First-principles data

1. monoclinic ZrO$_2$ (space group P2$_1$/c, no. 14), Nb$_\text{Zr}$ defect, charge 0, spin 1/2, about C1 symmetry, nucleus: Zr with 7 O at 2.04 to 2.28 Å, 3.32 Å from the atom with the most spin: DD-PBE0 on HSE06 geometries (remark: hardly checked against measurements for such a metal; the isotropic part lacks core polarization) ⁹¹Zr dipolar hyperfine term T (A∥ = a$_{iso}$ + 2T) -0.41 MHz
2. ordered Hf$_{0.5}$Zr$_{0.5}$O$_2$ (space group Pc, no. 7), W$_\text{Hf}$-La$_\text{Hf}$ pair, polar orthorhombic phase, Hf and Zr in alternate (001) planes, charge -2, spin 3/2, about C1 symmetry, nucleus: Zr with 7 O at 2.08 to 2.22 Å, 3.43 Å from the atom with the most spin: DD-PBE0 on HSE06 geometries (remark: hardly checked against measurements for such a metal; the isotropic part lacks core polarization) ⁹¹Zr dipolar hyperfine term T (A∥ = a$_{iso}$ + 2T) -0.36 MHz